When Ca3Zr2O7 [I4/mmm, #139] (gap: HSE06, wavelength: 190, period: 100, width: 30, height: 150) is calculated with r²SCAN with the gap of HSE06, with independent particles, the film RI at 190 nm is 2.78 and the film extinction coefficient at 190 nm is 0.55.